Calculated properties

At the r2SCAN+rVV10 with HSE06 band edges level, the SrS(100)/cubic CuI(100) heterojunction shows a valence band offset Ev(SrS) − Ev(CuI) of -1.03 eV and a conduction band offset Ec(SrS) − Ec(CuI) of -0.169 eV.